First-principles data

At the harmonic transition-state theory on rev-vdW-DF2 level, the reaction Co(Cp)* + H* → Co* + CpH* on Co(0001) (remark: this method missed its lab check on barriers; only an estimate, as no saddle converged) shows a log10 of the forward rate constant in s⁻¹ (200 °C, per site at unit coverages) of -0.3, a log10 of the forward rate constant in s⁻¹ (300 °C, per site at unit coverages) of 1.8, a log10 of the forward rate constant in s⁻¹ (400 °C, per site at unit coverages) of 3.4 and a log10 of the backward rate constant in s⁻¹ (300 °C, per site at unit coverages) of 9.1. According to harmonic transition-state theory on rev-vdW-DF2, CH$_{3}$CH(CH$_{3}$)NC(CH$_{3}$)NC(CH$_{3}$)CH$_{3}$* + O* -> CH$_{3}$CH(CH$_{3}$)NC(CH$_{3}$)NC(CH$_{2}$)CH$_{3}$* + OH* on Cu (111) (remark: this method missed its lab check on barriers) has a log10 of the forward rate constant in s⁻¹ (200 °C, per site at unit coverages) of 13.0, a log10 of the forward rate constant in s⁻¹ (300 °C, per site at unit coverages) of 13.1, a log10 of the forward rate constant in s⁻¹ (400 °C, per site at unit coverages) of 13.1 and a log10 of the backward rate constant in s⁻¹ (300 °C, per site at unit coverages) of 6.0. At the harmonic transition-state theory on r²SCAN+rVV10//rev-vdW-DF2 level, scission of chemisorbed CH$_{2}$NH$_{2}$ into adsorbed CH$_{2}$ and adsorbed NH$_{2}$ on CsCl-type RuSi(110) with Ru/Si termination (remark: the same calculation in rev-vdW-DF2 missed its lab check on barriers; the barrier may be too low, as DFT didn't follow the whole path) shows a log10 of the forward rate constant in s⁻¹ (200 °C) of 0.3, a log10 of the forward rate constant in s⁻¹ (300 °C) of 2.7, a log10 of the forward rate constant in s⁻¹ (400 °C) of 4.4 and a log10 of the backward rate constant in s⁻¹ (300 °C, per site at unit coverages) of 3.8. According to harmonic transition-state theory on RPBE//rev-vdW-DF2, AlCp(N(CH$_{3}$)$_{2}$)2(ad) → Al(N(CH$_{3}$)$_{2}$)2(ad) + Cp(ad) on Al$_{3}$Sc(111) (Al/Sc-terminated) has a log10 of the forward rate constant in s⁻¹ (200 °C) of 13.0, a log10 of the forward rate constant in s⁻¹ (300 °C) of 13.1, a log10 of the forward rate constant in s⁻¹ (400 °C) of 13.1, a log10 of the backward rate constant in s⁻¹ (300 °C, per site at unit coverages) of 0.4 and a log10 of the reaction probability per collision from the gas (300 °C) of -6.6.